Computed values

HSE run on CaCuP (P63/mmc) (remark: without LO-TO splitting) finished: highest-frequency Γ mode without LO–TO splitting = 293 cm-1
GGA-PBEsol run on orthorhombic Mg3ZnSe4 (Amm2), +2% biaxial strain parallel to (010) (remark: without LO-TO splitting) finished: highest-frequency Γ mode without LO–TO splitting = 300 cm-1
HSE run on rhombohedral VNbMoP3 (R3), +0.8% biaxial strain parallel to (0001) (remark: without LO-TO splitting) finished: highest-frequency Γ mode without LO–TO splitting = 426 cm-1
GGA-PBEsol run on tetragonal MgScNS (P4/mmm) (remark: without LO-TO splitting) finished: highest-frequency Γ mode without LO–TO splitting = 468 cm-1
Stillinger-Weber (force field) run on Cd3ZnSTe3 (R3m), +1.5% biaxial strain in the (11-20) plane (remark: without LO-TO splitting) finished: highest-frequency Γ mode without LO–TO splitting = 338 cm-1
GGA-PBEsol run on monoclinic NiP2 (C2/c), -1.5% biaxial strain parallel to (010) (remark: without LO-TO splitting) finished: highest-frequency Γ mode without LO–TO splitting = 474 cm-1
EAM (force field) run on L12 Au3Ni (remark: without LO-TO splitting) finished: highest-frequency Γ mode without LO–TO splitting = 156 cm-1
GGA-PBEsol run on Zn2Sb2O7 (C2/c) (remark: without LO-TO splitting) finished: highest-frequency Γ mode without LO–TO splitting = 879 cm-1
DFT-LDA run on ScSbSe (P4/nmm) (remark: without LO-TO splitting) finished: highest-frequency Γ mode without LO–TO splitting = 263 cm-1
HSE run on SrCu2Al (R-3m) (remark: without LO-TO splitting) finished: highest-frequency Γ mode without LO–TO splitting = 302 cm-1
PET-MAD-S 1.6 (machine-learned potential) run on orthorhombic PbSi3CGe3 (Pmm2), +1.2% biaxial strain parallel to (100) (remark: without LO-TO splitting) finished: highest-frequency Γ mode without LO–TO splitting = 730 cm-1
HSE run on PbSi5 (C2/m) (remark: without LO-TO splitting) finished: highest-frequency Γ mode without LO–TO splitting = 508 cm-1
PET-OMAD-S (machine-learned potential) run on L12 ZrRh3 (remark: without LO-TO splitting) finished: highest-frequency Γ mode without LO–TO splitting = 217 cm-1
MACE-MPA-0+D3(BJ) (machine-learned potential) run on monoclinic Na2AcLuS4 (P2/m) (remark: without LO-TO splitting) finished: highest-frequency Γ mode without LO–TO splitting = 286 cm-1
MEAM (force field) run on cubic MnFe7 (Fm-3m), same cell size and shape as MnNi7 (remark: without LO-TO splitting) finished: highest-frequency Γ mode without LO–TO splitting = 298 cm-1
rVV10 run on tetragonal TiCl4 (I-42m) (remark: without LO-TO splitting) finished: highest-frequency Γ mode without LO–TO splitting = 463 cm-1
MACE-MPA-0 (machine-learned potential) run on NiB (Cmcm), +1.5% shear strain between [010] and [100] (remark: without LO-TO splitting) finished: highest-frequency Γ mode without LO–TO splitting = 694 cm-1
PET-OMAD-S (machine-learned potential) run on ScIrSn (F-43m) (remark: without LO-TO splitting) finished: highest-frequency Γ mode without LO–TO splitting = 213 cm-1
GGA-PBEsol run on cubic ScCu4Cd (F-43m), -1.2% biaxial strain parallel to (110) (remark: without LO-TO splitting) finished: highest-frequency Γ mode without LO–TO splitting = 326 cm-1
r²SCAN run on rhombohedral GaAl4As3Bi2 (R3m) (remark: without LO-TO splitting) finished: highest-frequency Γ mode without LO–TO splitting = 364 cm-1
SevenNet-0 (machine-learned potential) run on orthorhombic Co2WSi6 (C222) (remark: without LO-TO splitting) finished: highest-frequency Γ mode without LO–TO splitting = 444 cm-1
MACE-MPA-0 (machine-learned potential) run on tetragonal Zr2Sn (I4/mmm) (remark: without LO-TO splitting) finished: highest-frequency Γ mode without LO–TO splitting = 175 cm-1
PET-MAD-S 1.6 (machine-learned potential) run on triclinic Ag2Zn2AlGaSe6 (P1) (remark: without LO-TO splitting) finished: highest-frequency Γ mode without LO–TO splitting = 369 cm-1
PET-MAD-S 1.6+D3(BJ) (machine-learned potential) run on orthorhombic Li2HgSiS2Se2 (Fmm2) (remark: without LO-TO splitting) finished: highest-frequency Γ mode without LO–TO splitting = 495 cm-1